HSE06 hybrid DFT gives a Si dangling bond (backed by three O) with added O near the interface of SiO2 on Si(110) (d$_{int}$ = 4.3 Å (in a-SiO$_2$, from interface #2)) (remark: one site in one model; a lower structure may be missing; this method missed its lab check) a (0/-1) charge transition level above the Si VBM of 0.01 eV.